Computed values

crystal & symmetry & system & functional & result \\
\hline
full-Heusler ScCo$_2$Sn & - & Lu on the Sc site ($\mathrm{Lu_{Sc}}$), sublattice concentration 1/8 & PBEsol+DMFT & long-time d-shell moment in the paramagnet (maximum over sites) 0.479 μB; largest instantaneous d-shell magnetic moment 1.425 μB \\
NbVAl$_6$ & P4/mmm & neutral Al vacancy ($\mathrm{Vac_{Al}}$) (next to 8 Al, 2 Nb and 2 V), cell size N$_{atoms}$ = 32 & PBEsol+DMFT & long-time d-shell moment in the paramagnet (maximum over sites) 0.482 μB; largest instantaneous d-shell magnetic moment 1.936 μB \\
Mn$_2$CoZn (110) surface & F-43m & d$_{slab}$ = 6.0 Å & PBEsol+DMFT & long-time d-shell moment in the paramagnet (maximum over sites) 3.557 μB; largest instantaneous d-shell magnetic moment 3.682 μB \\
MgMnSi & P4/nmm & - & PBEsol+DMFT & long-time d-shell moment in the paramagnet (maximum over sites) 1.745 μB; largest instantaneous d-shell magnetic moment 2.477 μB \\
La$_4$CuO$_7$ & C2/m & - & PBEsol+DMFT & long-time d-shell moment in the paramagnet (maximum over sites) 0.097 μB; largest instantaneous d-shell magnetic moment 0.745 μB \\
Mn$_2$Pd$_4$SnSb & R-3m & Co on the Mn site ($\mathrm{Co_{Mn}}$), sublattice concentration 1/8 & PBEsol+DMFT & long-time d-shell moment in the paramagnet (maximum over sites) 3.974 μB; largest instantaneous d-shell magnetic moment 4.050 μB \\
Ti$_3$FeS$_6$ & P-31c & neutral antisite Fe on the Ti sublattice ($\mathrm{Fe_{Ti}}$) (site 1 of 2), cell size N$_{atoms}$ = 40 & PBEsol+DMFT & long-time d-shell moment in the paramagnet (maximum over sites) 3.014 μB; largest instantaneous d-shell magnetic moment 3.147 μB \\
VPt3 & Pm-3m & Hf substituting for Pt, 1 in 24 & PBEsol+DMFT & long-time d-shell moment in the paramagnet (maximum over sites) 1.584 μB; largest instantaneous d-shell magnetic moment 2.328 μB \\
HfNbSnS$_6$ & P312 & - & PBEsol+DMFT & long-time d-shell moment in the paramagnet (maximum over sites) 0.143 μB; largest instantaneous d-shell magnetic moment 1.654 μB; quasiparticle mass enhancement factor m*/m$_b$ 1.090 \\
Fe$_8$Al$_2$Si & C2/m & - & PBEsol+DMFT & long-time d-shell moment in the paramagnet (maximum over sites) 1.787 μB; largest instantaneous d-shell magnetic moment 2.300 μB \\
CrMnAl$_2$ & P4mm & - & PBEsol+DMFT & long-time d-shell moment in the paramagnet (maximum over sites) 0.201 μB; largest instantaneous d-shell magnetic moment 2.004 μB; quasiparticle mass enhancement factor m*/m$_b$ 1.330 \\
Ta$_4$Cr$_3$ & Cmmm & - & PBEsol+DMFT & long-time d-shell moment in the paramagnet (maximum over sites) 0.207 μB; largest instantaneous d-shell magnetic moment 1.987 μB \\
Co21B6Sn2 & Fm-3m & - & PBEsol+DMFT & long-time d-shell moment in the paramagnet (maximum over sites) 0.577 μB; largest instantaneous d-shell magnetic moment 1.588 μB \\
L12 Ni$_3$Sn & - & Ti on the Sn site ($\mathrm{Ti_{Sn}}$), 25% Ti substitution & PBEsol+DMFT & long-time d-shell moment in the paramagnet (maximum over sites) 0.072 μB; largest instantaneous d-shell magnetic moment 1.585 μB \\
Co$_2$As & P-62m & Si on the As site ($\mathrm{Si_{As}}$) (site 1 of 2), sublattice concentration 1/9 & PBEsol+DMFT & long-time d-shell moment in the paramagnet (maximum over sites) 0.531 μB; largest instantaneous d-shell magnetic moment 1.474 μB \\
SrRhNiSb2 & P4/nmm & - & PBEsol+DMFT & long-time d-shell moment in the paramagnet (maximum over sites) 0.130 μB; largest instantaneous d-shell magnetic moment 1.133 μB; quasiparticle mass enhancement factor m*/m$_b$ 1.172 \\